Simulation summary

According to r2SCAN, Be as a dilute alloying solute in orthorhombic iridium diboride in Pmmn, no. 59 has a heat of solution of Be of -0.66 eV, a heat of solution of Be at saturation of 0.58 eV and a change of volume by one atom of Be of 1.5 Å³.